First-principles data

Q: What does r2SCAN on HSE06 geometries give for the complex formed by a Mg dopant on a Zr site and a F dopant on an O site in monoclinic ZrO$_{2}$ (charge 0, spin 1/2, on the O site with 3 Zr at a mean 2.09 Å, about C1 symmetry, nucleus: Zr with 7 O at 2.05 to 2.25 Å, 2.25 Å from the atom with the most spin) (remark: this charge is never the stable one; the isotropic part lacks core polarization; in a test radical the isotropic part was over 25% off the all-electron value)?
A: The axial hyperfine parameter b of ⁹¹Zr (defined by A∥ = a + 2b) is 0.36 MHz.